At the r²SCAN level, a (110)-oriented surface of MoP (molybdenum phosphide) (I4₁md) (5.6 Å film) shows a surface energy per unit area of 2.13 J/m².

At the PBEsol level, the (10-10) surface of wurtzite InN (P63mc) (12.3 Å film) shows an IP of 5.19 eV.

According to HSE06, a TiCuSb(001) slab (I4/mmm) (20.1 Å film) has a density of states within about 0.2 eV of the Fermi energy of 0.487 states/eV per atom.

According to HSE06, a Ca substitutional on Pt (Ca_Pt) in Cr3Si-type Nb₃Pt (1 in 8) has a ΔE_sub of 5.60 eV.

According to PBEsol, a neutral Sc antisite on the Y site (Sc_Y) in YSc₂N₃ (P3̄m1) (24-atom cell, from the pure elements) has a defect formation enthalpy ΔHf of -0.43 eV.

According to PET-OMat-S (machine-learned potential), Cu2Fe2Co2SnGe3 (Pmm2) has a transverse sound velocity vt of the polycrystalline aggregate of 2.967 km/s and a ΘD (elastic) of 410.5 K.

According to MVS, a MgSc₂Pd₃(110) slab (P4/mmm) (9.3 Å film) has a density of states within about 0.2 eV of the Fermi energy of 0.518 states/eV per atom.

According to r²SCAN+SOC, an In₅NP₂Sb₂(112̄0) slab (R3m) (6.3 Å film) (remark: doubtful: the cells may differ in a second way, such as a distortion that only some of them made, so their differences needn't come from the stated change) has an electron affinity (EA) of 4.33 eV.

At the PBEsol level, a neutral U vacancy in USeTe (Pnma) (24-atom cell) shows an average displacement of first-nearest-neighbor atoms away from the defect site of 0.007 Å and a max. displacement of host atoms of 0.177 Å.

According to r²SCAN, a neutral Br vacancy in Cs2MoBr6 (Fm-3m) (36-atom cell) has an average displacement of first-nearest-neighbor atoms away from the defect site of 0.278 Å and a max. displacement of host atoms of 0.278 Å.

According to HISS, a (110)-oriented film of PdNi₄ (about 9 Å thick ({100} on the underlying cubic axes), with Fe for the outermost Pd) (remark: doubtful: the run may have ended in a false, metastable or unconverged electronic or spin state) has an electron work function of 4.06 eV.

At the r²SCAN level, Na substituting for Ru in Ru2Al3 (I4/mmm) (1 in 10) shows a density of states within about 0.4 eV of the Fermi energy of 0.296 states/eV per atom.

According to rev-vdW-DF2, a neutral Y vacancy (site 1 of 2) in LaY3Te4 (Cmmm) (48-atom cell, from the pure elements) (remark: doubtful: it includes the strain energy of another functional's geometry) has a defect formation enthalpy ΔHf of 0.49 eV.

At the r²SCAN+D3(BJ)-ATM level, a neutral In antisite on the Au site (In_Au) in Au₄In (C2/m) (30-atom cell) shows a density of states within about 0.4 eV of the Fermi energy of 0.251 states/eV per atom.

According to r²SCAN+rVV10, the (010) surface of Cs2AgCuO4 (Amm2) (13.0 Å film) (remark: doubtful: it includes the strain energy of another functional's geometry) has a surface energy per unit area of 0.28 J/m².

At the rVV10 level, a sheet of InAlCl6 (C2) (4 layers) shows an electron affinity (EA) of 4.56 eV.

According to HSE06, a neutral As antisite on the Sb site (As_Sb) in K₂Hg₂AsSb (P3m1) (24-atom cell) has a computed E_gap (HOMO-LUMO) of 0.000 eV.

According to LDA, a Sb substitutional on Se (Sb_Se) (site 6 of 6) in HfTiSSe₃ (P3m1) (1 in 18) has a density of states within about 0.4 eV of the Fermi energy of 0.419 states/eV per atom.

At the HISS level, a Cs₂NiPo₂(100) slab (Immm) (7.9 Å film) shows a computed band-gap energy of 0.59 eV.

At the WC level, a K₂MgGeS₄(100) slab (I4̄2m) (3.8 Å film) shows an electron affinity (EA) of 3.11 eV.

According to r²SCAN+D3(BJ), Ti₃TeSe₂ (C2/m) has a mean bond length at the Te site for 5-fold coordination of 2.797 Å and a mean bond length at the Se site for 5-fold coordination of 2.611 Å.

At the HISS level, a neutral missing S atom (Va_S) (site 6 of 7) in Mo₂V₂S₇Se (P3m1) (36-atom cell) shows a net spin magnetic moment per cell of 6.075 Bohr magnetons and a highest spin magnetic moment among all atomic sites of 1.262 Bohr magnetons.

At the HSE06 level, 2H-YCuO₂ (P6₃/mmc) shows a mean atomic volume of 15.3 Å³ per atom.

At the HSE06 level, the (110) surface of Ta4NbMo5 (P4/mmm) (9.0 Å film) shows an electron work function of 4.68 eV.